{"formula": "ScBrCl2", "sg": "P1", "xc": "r²SCAN0", "remark": "doubtful: it includes the strain energy of another functional's geometry", "ScBr3–ScCl3 mixing energy (R-3 endmembers as reference) [meV/atom]": 2.325}